When an O atom (neighbours Ga at 1.82 Å (which has 4 O), Zn at 1.89 Å (3 O), In at 2.17 Å (6 O)) in InGaZnO4 with an amorphous structure (pristine, quenched model 3, 1 eV broadening, energies calibrated against the measured ZnO peak) is calculated with LAK with a full core hole on r2SCAN geometries (remark: such values missed their lab check; a learned potential made the glass), the X-ray absorption onset E_onset at the O K edge (0.25 Mb criterion) is 532.17 eV, the O K-edge absorption centroid position in the 528–548 eV window is 538.50 eV, the oxygen K-edge absorption peak energy (1st of 3 peaks) is 534.5 eV, the energy of the 2nd of 3 peaks in the O K-edge XANES is 537.5 eV and the energy of the 3rd of 3 peaks in the O K-edge XAS spectrum is 544.5 eV.